DFT results

PdPtGe (I-4m2, No. 119)
functional: r2SCAN-L
DOS within ~0.2 eV of EF: 0.288 states/eV per atom
avg. Fermi velocity vF: 9.481 10⁵ m/s